DFT results

formula & system & functional & remark & result \\
\hline
hydroxylated (101) face of α-cristobalite SiO$_{2}$ with 4.9 OH nm⁻² present as single silanols & band of the bend of OH bonded to Hf and Si (one mode per cell) at the reacting site after the step Hf-O-H* + SiH3(NiPr2) → Hf-O-SiH3* + HNiPr2 (earlier: HfCl4 binds at O-H and loses Cl as HCl, then H2O replaces the grafted group's Cl with OH, releasing HCl (three times)), A$_{cell}$ = 1.6 nm² & r2SCAN+rVV10 & such values missed their lab check in r2SCAN+rVV10; the product may have lower forms & harmonic wavenumber 1012 cm-1 \\
hydroxyl-terminated monoclinic HfO$_{2}$(-111) with 2.3 terminal and 2.3 bridged OH per nm² & band of the rock of CH3 bonded to C (mixed with the twist of CH2 bonded to C and Zn; the lower in wavenumber of 2 such; 2 modes per cell) at the reacting site after the step O-H* + ZnEt2 → O-ZnEt* + C2H6, A$_{cell}$ = 1.3 nm² & rev-vdW-DF2 & such values missed their lab check in r2SCAN+rVV10; the product may have lower forms & harmonic wavenumber (intensity-weighted mean) 917 cm-1 \\
β-Si$_{3}$N$_{4}$(0001) (OH: 6.0 nm⁻², NH: 6.0 nm⁻²) & band of the antisymmetric Si-N stretch of NH bonded to two Si (mixed with the Si-O stretch of OH bonded to Si; one mode per cell) at the reacting site before the step O-H* + HfCl4 → O-HfCl3* + HCl, A$_{cell}$ = 1.5 nm² & HSE06-D3(BJ) & such values missed their lab check in r2SCAN+rVV10 & harmonic wavenumber 948 cm-1 \\
clean Ru(0001) surface & band of the symmetric Ru-C stretch of CH3 bonded to three Ru (3 modes per cell) at the reacting site after the step AlMe2* → AlMe* + Me* (earlier: AlMe3 monomer dissociates at its bond to Me), A$_{cell}$ = 1.0 nm² & rev-vdW-DF2 & such values missed their lab check in r2SCAN+rVV10; one Me had left the Al atom beforehand, which the equation doesn't show; the product may have lower forms & harmonic wavenumber (intensity-weighted mean) 375 cm-1 \\